FeMnPtAu5 (space group Pmm2)
functional: r2SCAN+rVV10
net magnetic moment μ: 0.97 μ_B/atom

Sr2HfMoO6 (space group #225), lattice fixed to that of Ba2HfMoO6
functional: DFT (PBEsol)
remark: doubtful: the cells may be in different spin or electronic states, so their differences needn't come from the stated change
net magnetic moment μ: 0.12 μ_B/atom

RuNiSi (space group #129)
functional: TPSS
net magnetic moment μ: 0.31 μ_B/atom

L10 NiPt, +2.4% (100) biaxial strain
functional: r2SCAN+SOC
net magnetic moment μ: 0.61 μ_B/atom
expt.: unstrained NiPt (disordered, Fm-3m): saturation moment per atom = 0.25 μB (disordered, vibrating sample magnetometer)

rosiaite-type NiSb2O6 (space group P-31m), at 1.5 GPa
functional: DFT (r2SCAN)
net magnetic moment μ: 0.22 μ_B/atom

TaCo2Ni (space group I-4m2), +4.5% shear strain between [100] and [001]
functional: DFT (r2SCAN)
net magnetic moment μ: 0.52 μ_B/atom

Mn23Si6 (space group Fm-3m), at 1.5 GPa
functional: DFT (r2SCAN)
remark: doubtful
net magnetic moment μ: 2.09 μ_B/atom

MnPtCo2 (space group #123)
functional: DFT (PBEsol)
net magnetic moment μ: 0.69 μ_B/atom